According to ωB97M-V/SMD//B3LYP-D4, the aqueous oxidation of the Ge-Si bond of GeH2(SiH3)-SiH3 (a cluster model of SiGe) by HO2⁻ (4 further explicit waters, etchant at 1 mol/L, multistep oxidation) (remark: this method missed its lab check) has an electronic energy of the reactant complex relative to the separated reactants of -22.7 kJ/mol, an electronic energy of the first transition state relative to the separated reactants (Si-O forms) of -19.5 kJ/mol, an electronic energy of the first intermediate relative to the separated reactants (with the bond whole) of -35.4 kJ/mol, an electronic energy of the second transition state relative to the separated reactants (Ge-Si breaks) of -7.9 kJ/mol, an electronic energy of the second intermediate relative to the separated reactants (with the bond broken and nothing in its place) of -33.0 kJ/mol and an electronic energy of the third transition state relative to the separated reactants (Ge-O forms, O-O breaks and H transfer) of -4.3 kJ/mol.
At the ωB97M-V/SMD//B3LYP-D4 level, HF2⁻-mediated Ge–O bond scission in the SiGe model cluster GeH(SiH3)2-OH in water (3 further explicit waters, etchant at 1 mol/L, associative path) (remark: this method missed its lab check) shows an electronic energy of the reactant complex relative to the separated reactants of -34.7 kJ/mol, an electronic energy of the first intermediate relative to the separated reactants (adduct) of -24.9 kJ/mol, an electronic energy of the second transition state relative to the separated reactants (2 H transfers) of -4.3 kJ/mol, an electronic energy of the second intermediate relative to the separated reactants (adduct) of -44.2 kJ/mol and an electronic energy of the product complex relative to the separated reactants of -57.7 kJ/mol.
At the ωB97M-V/SMD//B3LYP-D4 level, the cluster-model (Si10, H-capped, (100)-like) edge Si(OH)2-Si bond under oxidation by H2O2 with F⁻ in aqueous solution (3 further explicit waters, etchant at 1 mol/L, its parts already together, multistep oxidation) (remark: this method missed its lab check) shows an electronic energy of the reactant complex relative to the separated reactants of -62.1 kJ/mol, an electronic energy of the first transition state relative to the separated reactants (Si-F forms) of -32.6 kJ/mol, an electronic energy of the first intermediate relative to the separated reactants (adduct) of -53.8 kJ/mol, an electronic energy of the second transition state relative to the separated reactants (Si-Si breaks) of -40.0 kJ/mol, an electronic energy of the second intermediate relative to the separated reactants (with the bond broken and a new group on the center) of -56.6 kJ/mol and an electronic energy of the third transition state relative to the separated reactants (Si-O forms, O-O breaks and 2 H transfers) of 2.6 kJ/mol.
According to ωB97M-V/SMD//B3LYP-D4, W-O bond breaking by acid hydrolysis (H3O⁺, aqueous) in the WO2(OH)-OWO2OH cluster model of WO3 (1 further explicit water, etchant at 1 mol/L, hydrolysis) (remark: this method missed its lab check; includes the metal's uptake of water; the metal may hold too few waters; with so few waters the separated reactants lie too high, so the etchant seems too reactive; forms with a further bridge, which can be much lower, were left out) has an electronic energy of the reactant complex relative to the separated reactants of -68.3 kJ/mol, an electronic energy of the transition state relative to the separated reactants (W-O breaks) of -25.0 kJ/mol and an electronic energy of the product complex relative to the separated reactants of -15.8 kJ/mol.
At the ωB97M-V/SMD//B3LYP-D4 level, the cleavage of the Ge–Ge bond in the Ge cluster model Ge(GeH3)(OH)F-GeH3 by aqueous OH⁻ (3 further explicit waters, etchant at 1 mol/L, associative path) (remark: this method missed its lab check) shows an electronic energy of the reactant complex relative to the separated reactants of -61.5 kJ/mol, an electronic energy of the first transition state relative to the separated reactants (Ge-O forms and H transfer) of -40.2 kJ/mol, an electronic energy of the first intermediate relative to the separated reactants (adduct) of -86.8 kJ/mol, an electronic energy of the second transition state relative to the separated reactants (Ge-Ge breaks) of -23.3 kJ/mol, an electronic energy of the second intermediate relative to the separated reactants (with the bond broken and a new group on the center) of -23.3 kJ/mol and an electronic energy of the third transition state relative to the separated reactants (H transfer) of 11.3 kJ/mol.
According to ωB97M-V/SMD//B3LYP-D4, the aqueous-phase oxidation of SiH(GeH3)2-GeH3 at its Si-Ge bond by a peracetic acid/HF mixture (SiGe cluster model) (3 further explicit waters, etchant at 1 mol/L, its parts already together, one-step oxidation) (remark: this method missed its lab check) has an electronic energy of the reactant complex relative to the separated reactants of -33.1 kJ/mol, an electronic energy of the transition state relative to the separated reactants (Si-O forms, Ge-O forms, Si-Ge breaks, O-O breaks and 2 H transfers) of 69.2 kJ/mol and an electronic energy of the product complex relative to the separated reactants of -454.4 kJ/mol.
At the ωB97M-V/SMD//B3LYP-D4 level, the aqueous cleavage of the Si-C bond of Si(OH)2F-CH2SiH3 (a cluster model of SiC or SiCO) by OH⁻ with N(CH3)4⁺ (3 further explicit waters, etchant at 1 mol/L, its parts already together, associative path) (remark: this method missed its lab check) shows an electronic energy of the reactant complex relative to the separated reactants of -95.9 kJ/mol, an electronic energy of the first transition state relative to the separated reactants (Si-O forms) of -39.9 kJ/mol, an electronic energy of the intermediate relative to the separated reactants (adduct) of -88.1 kJ/mol, an electronic energy of the second transition state relative to the separated reactants (Si-C breaks and H transfer) of 18.8 kJ/mol and an electronic energy of the product complex relative to the separated reactants of -167.4 kJ/mol.
According to ωB97M-V/SMD//B3LYP-D4, the scission of the Si-N bond of Si(NH2)2(OH)-NHSiH3 (a Si3N4 model cluster) by OH⁻ in aqueous solution (6 further explicit waters, etchant at 1 mol/L, associative path) (remark: this method missed its lab check) has an electronic energy of the reactant complex relative to the separated reactants of -77.2 kJ/mol, an electronic energy of the first transition state relative to the separated reactants (Si-O forms and H transfer) of -23.0 kJ/mol, an electronic energy of the first intermediate relative to the separated reactants (adduct) of -64.5 kJ/mol, an electronic energy of the second transition state relative to the separated reactants (H transfer) of -37.3 kJ/mol, an electronic energy of the second intermediate relative to the separated reactants (adduct) of -79.5 kJ/mol and an electronic energy of the third transition state relative to the separated reactants (H transfer) of -72.1 kJ/mol.
At the ωB97M-V/SMD//B3LYP-D4 level, the aqueous cleavage of the Si-O bond of Si(OH)2F-OH by two HF (3 further explicit waters, etchant at 1 mol/L, its parts already together, associative path) (remark: this method missed its lab check) shows an electronic energy of the reactant complex relative to the separated reactants of -36.3 kJ/mol, an electronic energy of the first transition state relative to the separated reactants (Si-F forms and 4 H transfers) of -9.2 kJ/mol, an electronic energy of the intermediate relative to the separated reactants (adduct) of -61.0 kJ/mol, an electronic energy of the second transition state relative to the separated reactants (Si-O breaks) of -46.8 kJ/mol and an electronic energy of the product complex relative to the separated reactants of -87.4 kJ/mol.
At the ωB97M-V/SMD//B3LYP-D4 level, the aqueous cleavage of the Mo-O bond of MoO2(OH)-OMoO2OH (a cluster model of MoO3) by F⁻ (4 further explicit waters, etchant at 1 mol/L, a path on which the metal first binds the new group) (remark: this method missed its lab check; includes the metal's uptake of water; the metal may hold too few waters; forms with a further bridge, which can be much lower, were left out) shows an electronic energy of the reactant complex relative to the separated reactants of -112.6 kJ/mol, an electronic energy of the first transition state relative to the separated reactants (Mo-F forms and H transfer) of -90.3 kJ/mol, an electronic energy of the intermediate relative to the separated reactants (with the bond whole and a new group other than water on the metal) of -139.6 kJ/mol, an electronic energy of the second transition state relative to the separated reactants (Mo-O breaks and H transfer) of -83.1 kJ/mol and an electronic energy of the product complex relative to the separated reactants of -108.0 kJ/mol.
According to ωB97M-V/SMD//B3LYP-D4, the aqueous hydrolysis of the silicon model compound SiF3-SiH2SiH3 at the Si-Si bond (3 further explicit waters, in pure water, associative path) (remark: this method missed its lab check) has an electronic energy of the reactant complex relative to the separated reactants of -26.3 kJ/mol, an electronic energy of the first transition state relative to the separated reactants (Si-O forms and H transfer) of 4.2 kJ/mol, an electronic energy of the intermediate relative to the separated reactants (adduct) of -44.4 kJ/mol, an electronic energy of the second transition state relative to the separated reactants (Si-Si breaks and 3 H transfers) of 44.4 kJ/mol and an electronic energy of the product complex relative to the separated reactants of -134.3 kJ/mol.
According to ωB97M-V/SMD//B3LYP-D4, H3PO4-mediated hydrolysis of the Si-O bond in the Si(CH2SiH3)(OH)2-OSiH3 cluster (low-k film or silane monolayer model) in aqueous solution (3 further explicit waters, etchant at 1 mol/L, associative path) (remark: this method missed its lab check) has an electronic energy of the reactant complex relative to the separated reactants of -45.9 kJ/mol, an electronic energy of the first transition state relative to the separated reactants (Si-O forms and 3 H transfers) of 25.4 kJ/mol, an electronic energy of the intermediate relative to the separated reactants (adduct) of 21.7 kJ/mol, an electronic energy of the second transition state relative to the separated reactants (Si-O breaks and H transfer) of 22.5 kJ/mol and an electronic energy of the product complex relative to the separated reactants of -34.6 kJ/mol.
According to ωB97M-V/SMD//B3LYP-D4, Si-Si bond oxidation by H2O2 in water (silicon cluster model Si(OH)3-SiH(SiH3)2) (3 further explicit waters, etchant at 1 mol/L, multistep oxidation) (remark: this method missed its lab check) has an electronic energy of the reactant complex relative to the separated reactants of -46.1 kJ/mol, an electronic energy of the first transition state relative to the separated reactants (Si-O forms and H transfer) of 6.6 kJ/mol, an electronic energy of the first intermediate relative to the separated reactants (adduct) of 5.7 kJ/mol, an electronic energy of the second transition state relative to the separated reactants (H transfer) of 17.2 kJ/mol, an electronic energy of the second intermediate relative to the separated reactants (adduct) of -11.5 kJ/mol and an electronic energy of the third transition state relative to the separated reactants (Si-O forms, Si-Si breaks, O-O breaks and 2 H transfers) of 38.6 kJ/mol.
At the ωB97M-V/SMD//B3LYP-D4 level, the cleavage of the Si-N bond in Si(OH)2F-NHSiH3 (Si3N4 cluster model) by aqueous HF in the presence of H3PO4 (3 further explicit waters, etchant at 1 mol/L, its parts already together, associative path) (remark: this method missed its lab check) shows an electronic energy of the reactant complex relative to the separated reactants of -47.5 kJ/mol, an electronic energy of the first transition state relative to the separated reactants (Si-O forms) of -32.8 kJ/mol, an electronic energy of the first intermediate relative to the separated reactants (adduct) of -69.0 kJ/mol, an electronic energy of the second transition state relative to the separated reactants (Si-F forms and H transfer) of -33.3 kJ/mol, an electronic energy of the second intermediate relative to the separated reactants (adduct) of -89.7 kJ/mol and an electronic energy of the third transition state relative to the separated reactants (Si-O breaks) of -72.7 kJ/mol.
At the ωB97M-V/SMD//B3LYP-D4 level, aqueous H2O2/NH3 oxidation of the edge SiHF-Si bond on an H-terminated Si10 cage representing Si(100) (3 further explicit waters, etchant at 1 mol/L, its parts already together, multistep oxidation) (remark: this method missed its lab check) shows an electronic energy of the reactant complex relative to the separated reactants of -37.2 kJ/mol, an electronic energy of the first transition state relative to the separated reactants (Si-O forms and H transfer) of -35.4 kJ/mol, an electronic energy of the intermediate relative to the separated reactants (adduct) of -78.3 kJ/mol, an electronic energy of the second transition state relative to the separated reactants (Si-O forms, Si-Si breaks, O-O breaks and H transfer) of -39.1 kJ/mol and an electronic energy of the product complex relative to the separated reactants of -576.4 kJ/mol.
At the ωB97M-V/SMD//B3LYP-D4 level, the cleavage of the Si(OH)2-O Si-O bond in ring Si(OH)2O(SiH2O)2 (strained-SiO2 cluster model) by HF in the presence of HCl, in water (3 further explicit waters, etchant at 1 mol/L, its parts already together, associative path) (remark: this method missed its lab check) shows an electronic energy of the reactant complex relative to the separated reactants of -47.8 kJ/mol, an electronic energy of the first transition state relative to the separated reactants (Si-F forms and H transfer) of -1.5 kJ/mol, an electronic energy of the first intermediate relative to the separated reactants (adduct) of -42.3 kJ/mol, an electronic energy of the second intermediate relative to the separated reactants (adduct) of -29.3 kJ/mol, an electronic energy of the third transition state relative to the separated reactants (Si-O breaks and H transfer) of -23.7 kJ/mol and an electronic energy of the product complex relative to the separated reactants of -84.0 kJ/mol.
According to ωB97M-V/SMD//B3LYP-D4, the acid hydrolysis of the Si–Si bond in the silicon cluster model Si(SiH3)2F-SiH3 by H3O⁺ in aqueous solution (3 further explicit waters, etchant at 1 mol/L, associative path) (remark: this method missed its lab check; probably too high, as the hydronium must stay beside the bond) has an electronic energy of the reactant complex relative to the separated reactants of -22.6 kJ/mol, an electronic energy of the second transition state relative to the separated reactants (Si-Si breaks and 2 H transfers) of 93.7 kJ/mol and an electronic energy of the product complex relative to the separated reactants of -102.6 kJ/mol.
At the ωB97M-V/SMD//B3LYP-D4 level, the scission of the Si-N bond of Si(OH)3-NHSiH3 (a Si3N4 model cluster) by HF2⁻ in aqueous solution (no further explicit waters, etchant at 1 mol/L, associative path) (remark: this method missed its lab check; with so few waters the separated reactants lie too high, so the etchant seems too reactive) shows an electronic energy of the reactant complex relative to the separated reactants of -46.8 kJ/mol, an electronic energy of the first transition state relative to the separated reactants (Si-F forms) of -25.0 kJ/mol, an electronic energy of the first intermediate relative to the separated reactants (adduct) of -44.0 kJ/mol, an electronic energy of the second transition state relative to the separated reactants (H transfer) of -19.3 kJ/mol, an electronic energy of the second intermediate relative to the separated reactants (adduct) of -59.5 kJ/mol and an electronic energy of the third transition state relative to the separated reactants (Si-N breaks) of -39.5 kJ/mol.
According to ωB97M-V/SMD//B3LYP-D4, Si–Cl bond scission via acid hydrolysis with H3O⁺(aq) in the post-halogen-etch silicon model cluster Si(SiH3)3–Cl (no further explicit waters, etchant at 1 mol/L, direct path with no adduct) (remark: this method missed its lab check; with so few waters the separated reactants lie too high, so the etchant seems too reactive) has an electronic energy of the reactant complex relative to the separated reactants of -10.6 kJ/mol, an electronic energy of the transition state relative to the separated reactants (Si-O forms, Si-Cl breaks and H transfer) of 165.5 kJ/mol and an electronic energy of the product complex relative to the separated reactants of 39.8 kJ/mol.
At the ωB97M-V/SMD//B3LYP-D4 level, the aqueous cleavage of the Si-N bond of Si(NH2)3-NH2 (a cluster model of silicon nitride) by acid hydrolysis with H3O⁺ (4 further explicit waters, etchant at 1 mol/L, associative path) (remark: this method missed its lab check) shows an electronic energy of the reactant complex relative to the separated reactants of -92.7 kJ/mol, an electronic energy of the first transition state relative to the separated reactants (Si-O forms) of -79.6 kJ/mol, an electronic energy of the second transition state relative to the separated reactants (H transfer) of -93.4 kJ/mol, an electronic energy of the second intermediate relative to the separated reactants (adduct) of -93.5 kJ/mol, an electronic energy of the third transition state relative to the separated reactants (2 H transfers) of -87.4 kJ/mol and an electronic energy of the third intermediate relative to the separated reactants (adduct) of -172.3 kJ/mol.
At the ωB97M-V/SMD//B3LYP-D4 level, Si–N bond rupture upon H3PO4 attack on the silicon nitride model compound SiF3-N(SiH3)2 in aqueous media (1 further explicit water, etchant at 1 mol/L, associative path) (remark: this method missed its lab check) shows an electronic energy of the reactant complex relative to the separated reactants of -31.6 kJ/mol, an electronic energy of the first transition state relative to the separated reactants (Si-O forms) of -32.9 kJ/mol, an electronic energy of the first intermediate relative to the separated reactants (adduct) of -49.3 kJ/mol, an electronic energy of the second transition state relative to the separated reactants (H transfer) of -20.3 kJ/mol, an electronic energy of the second intermediate relative to the separated reactants (adduct) of -54.6 kJ/mol and an electronic energy of the third transition state relative to the separated reactants (Si-N breaks) of -37.1 kJ/mol.
According to ωB97M-V/SMD//B3LYP-D4, aqueous Si–O bond cleavage by H2O, assisted by H3PO4, in the low-k organosilicate model cluster Si(CH3)F2-OSiH3 (3 further explicit waters, etchant at 1 mol/L, associative path) (remark: this method missed its lab check) has an electronic energy of the reactant complex relative to the separated reactants of -31.1 kJ/mol, an electronic energy of the first transition state relative to the separated reactants (Si-O forms) of -11.6 kJ/mol, an electronic energy of the first intermediate relative to the separated reactants (adduct) of -15.8 kJ/mol, an electronic energy of the second transition state relative to the separated reactants (H transfer) of 8.6 kJ/mol, an electronic energy of the second intermediate relative to the separated reactants (adduct) of 7.7 kJ/mol and an electronic energy of the third transition state relative to the separated reactants (Si-O breaks and H transfer) of 7.5 kJ/mol.
At the ωB97M-V/SMD//B3LYP-D4 level, the aqueous cleavage of the Si-N bond of Si(OSi(OH)3)(OH)2-NHSiH3 (a cluster model of nitride with silica on it) by two HF (3 further explicit waters, etchant at 1 mol/L, its parts already together, associative path) (remark: this method missed its lab check) shows an electronic energy of the reactant complex relative to the separated reactants of -58.3 kJ/mol, an electronic energy of the first transition state relative to the separated reactants (Si-F forms and H transfer) of -48.1 kJ/mol, an electronic energy of the intermediate relative to the separated reactants (adduct) of -99.2 kJ/mol, an electronic energy of the second transition state relative to the separated reactants (Si-N breaks) of -89.0 kJ/mol and an electronic energy of the product complex relative to the separated reactants of -135.0 kJ/mol.
According to ωB97M-V/SMD//B3LYP-D4, Si-C oxidation in Si(OH)F2-CH2SiH3 (SiC or SiCO cluster model) by peroxyethanoic acid, aqueous (3 further explicit waters, etchant at 1 mol/L, multistep oxidation) (remark: this method missed its lab check) has an electronic energy of the reactant complex relative to the separated reactants of -35.0 kJ/mol, an electronic energy of the first transition state relative to the separated reactants (Si-O forms and H transfer) of -6.4 kJ/mol, an electronic energy of the first intermediate relative to the separated reactants (adduct) of -16.3 kJ/mol, an electronic energy of the second transition state relative to the separated reactants (Si-O forms and H transfer) of 10.5 kJ/mol, an electronic energy of the second intermediate relative to the separated reactants (adduct) of -20.0 kJ/mol and an electronic energy of the product complex relative to the separated reactants of -359.6 kJ/mol.